Computed values

| Formula | Symmetry | System | Method | Remark | Ionization potential [eV] | measured |
|---|---|---|---|---|---|---|
| ordered In0.5Ga0.5As | - | (100) film, ~12 Å thick ({11-20} of the parent hexagonal lattice), outermost As replaced by Sb | DFT-HSE06 | - | 5.26 | - |
| MoSSe | P-3m1 | sheet, layer number N = 1 | HSE06@PBE | doubtful | 6.18 | - |
| Nb2O5 | Pmmn | (100) surface, 9.5 Å film | DFT-PBEsol | - | 6.32 | Nb2O5 (phase not stated): ionisation energy 7.79 eV |
| In2Y3N5 | R-3m | (11-20) facet, 5.2-Å-thick slab | DFT-PBE | - | 3.48 | - |
| BiSrS2F | P4/nmm | sheet, 2 monolayers | DFT (LDA) | - | 5.42 | - |
| InZnScO4 | R3m | (11-20) facet, 6.9-Å-thick slab | DFT-PBEsol | - | 5.42 | - |
| Ga4AlP5 | I-4 | (100) surface, 17.4 Å film | DFT-PBEsol | - | 4.68 | - |
| t-HfO2 | - | (1 0 0) facet, 5.3-Å-thick slab | DFT-PBEsol | - | 4.61 | - |